1. HfSi2Ge3N8 in C2/m: DFT-PBEsol volume 10.0 Å³ per atom
2. Hg2SnSiAs4 in I-4, +2% biaxial strain in the (001) plane, other dimensions held: r²SCAN+rVV10 energy relative to the unstrained cell 8.606 meV/atom, mean in-plane stress, positive in tension 2.538 GPa
3. BaCaAuSb in F-43m: DFT (r2SCAN) calculated band gap 0.78 eV
4. RuPt7 in Fm-3m: DFT-PBEsol density of states within about 0.2 eV of the Fermi level 1.606 states/eV per atom, shear modulus (Hill average) 91.26 GPa, Young's modulus (Hill average) 248.2 GPa, elastic constant C11 389.2 GPa, elastic constant C12 247.3 GPa, elastic constant C44 108.0 GPa
5. CaNiSiGe2 in I4mm: AM05 volume 17.2 Å³ per atom
6. MoO2I2 in C2/c, pressurized to 4 GPa: r²SCAN+rVV10 change in volume -8.285 %
7. P4Te3 in R-3m: DFT (LDA) formation energy 0.19 eV per atom
8. MgY2Al7 in P-4m2: DFT-PBEsol formation energy -0.23 eV per atom
9. NbS2Br2 in P-1: SevenNet-l3i5+D3(BJ) (machine-learned potential) formation energy -1.02 eV per atom
10. V in Pm-3n: DFT (r2SCAN) density of states within about 0.2 eV of the Fermi level 1.109 states/eV per atom
11. GePbC3 in R-3m: r²SCAN+rVV10 formation energy 1.17 eV per atom
12. CaScZn4 in Pmmm: hybrid DFT (HSE06) elastic Debye temperature 335.4 K
13. Nb2Cr3Co in R-3m: DFT-PBEsol formation energy -0.06 eV per atom
14. BaCa2P2 in P-3m1, uniaxial [11-20] strain of -1.5%: rev-vdW-DF2 volume 30.7 Å³ per atom
15. In5N2P2As in R3m: optB88-vdW (remark: doubtful: it includes the strain energy of another functional's geometry) formation energy 0.03 eV per atom
16. Ti6MoAlC4 in P-6m2: SOGGA density of states within about 0.4 eV of the Fermi level 0.477 states/eV per atom
17. CaAg2SiTe4 in I-42m: DFT (r2SCAN) density 4.987 g/cm³, mean distance to the nearest neighbour 2.666 Å, lattice constant a 6.769 Å, lattice constant c 11.54 Å, mean distance from the Ca site to its 4 nearest neighbours 3.117 Å
18. La2Pd2SiAs in P-6m2: PET-OMAD-S (machine-learned potential) bulk modulus 92 GPa
19. RuRh2Ag in P3m1: DFT (LDA) density of states within about 0.2 eV of the Fermi level 1.378 states/eV per atom, mean Fermi velocity 2.934 10⁵ m/s
20. EuCu2Sn2 in C2/m, lattice fixed to that of CaCu2Sn2: DFT-PBEsol spin polarisation near the Fermi level 73.18 %, largest spin moment on one atom 6.743 μB
21. Co2InGe2 in P-3m1: DFT-PBEsol lowest optical phonon at the zone centre (negative if imaginary) 91.99 cm⁻¹
22. Lu2OSeF2 in R-3m, (11-20)-plane biaxial strain: +2%, cell clamped out of plane: DFT-PBEsol (remark: without LO-TO splitting) highest zone-center phonon frequency 514 cm⁻¹
23. RbLiMoO4 in I-4: HSE06+BSE binding energy of the lowest direct exciton 3.202 eV, energy of the lowest bright exciton 3.251 eV, refractive index at 589 nm with excitons 1.744
24. LuAgSe2 in P2/m: DFT (r2SCAN) density 7.200 g/cm³, mean distance to the nearest neighbour 2.671 Å, lattice constant a 7.029 Å, lattice constant b 4.097 Å, lattice constant c 7.061 Å, β of the conventional cell 90.89 ° [observed: LuAgSe2 (orthorhombic, AgErSe2 type, P212121): density = 7.64 g/cm³ (X-ray density)]
25. Mg2SnS3O in Cm, strained +3.6% in shear between [001] and [010]: DFT (r2SCAN) (remark: without LO-TO splitting) highest zone-center phonon frequency 571 cm⁻¹
26. Ag3TaSe2Te2 in Cmm2: DFT (r2SCAN) mean electron effective mass 1.02 electron masses
27. ZnSe in R3m: DFT-PBEsol lowest optical phonon at the zone centre (negative if imaginary) 36.64 cm⁻¹
28. Cd3Sn3Se2Te4 in C2/m: PET-MAD-S 1.6 (machine-learned potential) (remark: without LO-TO splitting) highest zone-center phonon frequency 134 cm⁻¹
29. In3GaP4 in Amm2: DFT (r2SCAN) lowest optical phonon at the zone centre (negative if imaginary) 56.47 cm⁻¹, mean lattice thermal conductivity at 300 K 40.57 W/(m K), mean lattice thermal conductivity at 300 K with a single isotope of each element 41.17 W/(m K)
30. C2Ge7Si3 in P3m1: DFT-PBEsol density of states within about 0.4 eV of the Fermi level 0.157 states/eV per atom, shear modulus (Hill average) 48.77 GPa, Young's modulus (Hill average) 123.7 GPa, elastic constant C11 139.8 GPa, elastic constant C12 65.30 GPa, elastic constant C13 42.59 GPa
31. Ba3PtO4 in I4/mmm, (001) in-plane biaxial strain of -1%: hybrid DFT (HSE06) (remark: without LO-TO splitting) highest zone-center phonon frequency 667 cm⁻¹
32. hexagonal OsB: hybrid DFT (HSE06) density of states within about 0.2 eV of the Fermi level 0.171 states/eV per atom, mean Fermi velocity 10.74 10⁵ m/s